Calculated properties

1. Au6CuAl2 in C2/m, +1.2% biaxial strain in the (001) plane: r2SCAN meta-GGA calculated E_gap 0.00 eV